Computed values

When tetragonal MnN2Si (I-42d, #122) (temperature: 300) is calculated with HSE06 hybrid DFT, the four-phonon scattering fraction for heat-carrying phonons at room temperature (BTE, HSE06) is 3.7 % and the MFP below which phonons contribute 50% of κ_lat at room temperature (HSE06, BTE) is 422.4 nm.
We ran r2SCAN meta-GGA on hexagonal O6PbRa2Ti (P6_3/mmc, #194) and found that its calculated density is 8.76 g/cc, its decomposition energy (negative if stable) is -12 meV per atom and its cohesive energy is 5.33 eV per atom.
We ran r2SCAN meta-GGA on rhombohedral Al2Be4O7 (R3m, #160) and found that its formation energy is -3.0 eV per atom.
When rhombohedral Bi2O4Sr (R-3m, #166) is calculated with HSE06+D3, the magnetization M is 0.0 μB/atom.
When rhombohedral InPSeSi (R3m, #160) is calculated with r2SCAN+rVV10, the bulk modulus K is 34 GPa.
We ran r2SCAN+rVV10 on the (321) surface of Ti6PbTe (Pm-3) and found that its specific surface energy is 1.8 J m⁻².
We ran r2SCAN meta-GGA on orthorhombic Br2CNTaTi (Pmm2, #25) and found that its atomic volume is 20 Å³ per atom.
We ran r2SCAN meta-GGA on monoclinic C5Mo3V3 (Cm, #8) and found that its formation energy is -0.3 eV per atom.
We ran r2SCAN meta-GGA on rhombohedral Co3CuNi3Si14 (R3, #146) (spin-orbit: if heavy) and found that its lowest principal value of ρ_e-ph at room temperature from r2SCAN with any correction for spin-orbit interaction is 6.98 μΩ cm, its ρ_max/ρ_min over directions (r2SCAN, SOC-corrected where applicable) is 1.05, its r2SCAN Ziman electron-phonon resistivity at 77 K, SOC-corrected where applicable is 0.66 μΩ cm, its d ln ρ_e-ph/dT at room temperature (r2SCAN, SOC-corrected where applicable) is 0.419 % per K, its electron transport relaxation time τ_tr at room temperature (Drude model, r2SCAN, incl. any SOC correction) is 28.8 fs and its plasma frequency (r2SCAN, with any SOC correction) is 4.89 eV.
When tetragonal BaMgRbSbSr3Te4 (P4/nmm, #129) is calculated with r2SCAN meta-GGA, the shear modulus of elasticity is 17 GPa and the tensile modulus is 42 GPa.
We ran r2SCAN meta-GGA on the (31-2) surface of NaCa2Lu2AsS4 (C2/m) and found that its VBM depth below vacuum is 4.2 eV.
When rhombohedral Au3K2P2Rb (R-3m, #166) is calculated with r2SCAN+rVV10, the atomic volume is 26 Å³ per atom.
We ran r2SCAN meta-GGA on MgHf2RhPt2Sb3 (P3m1) and found that its shear modulus of elasticity is 59 GPa and its tensile modulus is 154 GPa.
We ran r2SCAN meta-GGA on trigonal AlO6ScTe (P-31c, #163) and found that its atomic volume is 11 Å³ per atom.
When rhombohedral AlF3 is calculated with HSE06 hybrid DFT, the calculated energy gap is 10.5 eV. In experiments on AlF3 (R-3c), the band gap is 11.0 eV (approximate value).
We ran G0W0 from r2SCAN on CaF2-type NiSi2 and found that its inelastic lifetime τ of 2 eV electrons in the G0W0 approximation is 10.6 fs, its λ_IMFP of electrons at an energy of 2 eV (G0W0) is 8.9 nm, its λ_IMFP of electrons at an energy of 5 eV (G0W0) is 4.1 nm, its hot-hole lifetime at 2 eV (G0W0) is 13.1 fs and its inelastic mean free path (IMFP) of 2 eV holes from G₀W₀ is 9.0 nm.
When monoclinic HoLiMgN4W (P2_1/c, #14) is calculated with a symmetry test for piezoelectricity, the maximum piezoelectric energy-harvesting FOM (e31,f)²/(ε_0ε_r) is 0.0 GPa, the hydrostatic piezoelectric strain constant is 0.0 pC/N, the largest shear piezoelectric strain constant is 0.0 pC/N and the highest piezoelectric coupling k² for thickness-shear vibration is 0.0 %.
When tetragonal CuDyNiSi2 (P4/nmm, #129) is calculated with r2SCAN meta-GGA, the calculated density is 7.56 g/cc, the decomposition energy (negative if stable) is -10 meV per atom and the DOS at the Fermi level is 0.29 per eV per atom.
We ran r2SCAN+U on rhombohedral CuLuO2 (R-3m, #166) and found that its calculated energy gap is 3.0 eV.
We ran r2SCAN, from the optical spectrum on Ir2Si3 (P63/mmc) (wavelength: 633, thickness: 10) and found that its ω_p,intra is 5.83 eV.
We ran r2SCAN+rVV10 on cubic Pd3Se4(210) (Fd-3m, #227) and found that its specific surface energy is 0.8 J m⁻².
When trigonal Al4Ga2O9 (P-3c1, #165) is calculated with r2SCAN meta-GGA, the atomic volume is 9 Å³ per atom.
We ran r2SCAN meta-GGA on ScTeS (Immm) and found that its magnetization M is 0.0 μB/atom.
We ran r2SCAN meta-GGA on trigonal Hf2N2O(01-12) (P-3c1, #165) and found that its VBM depth below vacuum is 4.4 eV.
We ran the Bethe-Salpeter equation for an X-ray absorption spectrum (on r2SCAN's bands) on triclinic Al14H6MgN2O30 (P-1, #2) (element: N) and found that its BSE absorption cross-section at the first N K-edge peak is 7.27 Mb.
We ran HSE06 hybrid DFT on Zn3Se2S (Cc) and found that its calculated smallest direct gap is 2.68 eV.
We ran derived from displacements and Berry phases for the dielectric response (r2SCAN+rVV10) on rhombohedral EuO8P2Sr2 (R-3m, #166) and found that its lowest polar transverse optical phonon frequency ω_TO is 37 cm^-1.
When monoclinic S15Tm11 (C2/m, #12) is calculated with r2SCAN meta-GGA, the atomic volume is 23 Å³ per atom.
We ran r2SCAN meta-GGA on orthorhombic Mg4N4Si (Cmcm, #63) and found that its formation energy is -1.0 eV per atom.
We ran HSE06 hybrid DFT on trigonal ordered In0.75Al0.25Se (P3m1, #156) and found that its calculated smallest direct gap is 1.60 eV.
We ran r2SCAN+U on monoclinic K3MoO4 (P2_1/c, #14) and found that its formation energy is -2.0 eV per atom.
When hexagonal Ca2LiMg3 (P6_3/mmc, #194) is calculated with r2SCAN meta-GGA, the calculated density is 1.58 g/cc, the decomposition energy (negative if stable) is 1 meV per atom, the cohesive energy is 1.92 eV per atom and the DOS at the Fermi level is 0.63 per eV per atom.